Computed values

Ca3Pd2Zn9 [Immm] | DFT (r2SCAN) | crystal density: 6.09 g cm⁻³ | signed distance to the hull of all other phases (positive above): 20 meV per atom | cohesive energy of the solid: 2.38 eV/atom | DOS at the Fermi level: 0.40 per eV per atom
AgO8Ta3 [Ibam] | DFT (r2SCAN) | volume per atom: 11.1 Å³/atom